Calculated properties

Within r²SCAN, a (01-13) slab of trigonal Cr3Ta9S16 (P-3m1) is found to have a γ_surf of 1.12 J m⁻².
Within r²SCAN, tetragonal ordered Hf0.75Ti0.25SiO4 (P-4m2) is found to have a theoretical density of 6.25 g cm⁻³, a signed distance to the hull of all other phases (positive above) of 44 meV/atom and an E_coh of 7.00 eV per atom.
trigonal Ni5MnO6 (P-3m1) was studied in r²SCAN+U, where its total magnetic moment per atom equals 0.00 μB/atom.
Within r²SCAN, a (10-10) slab of trigonal ordered AlAs0.5P0.5 (P3m1) is found to have a γ_surf of 0.82 J m⁻².